DFT results

Compound	Space group	System	Theory	Result
orthorhombic VFePt2	Pmmn	-	SevenNet-l3i5 (machine-learned potential)	volume per atom 14.1 A^3/atom
LaVO4	P21/c	Gd substituting for V, 1 in 4	HSE06 hybrid DFT	calculated E_LUMO − E_HOMO 2.045 eV; total spin magnetic moment of the cell 5 Bohr magnetons; max. atomic spin moment m_s 6.764 Bohr magnetons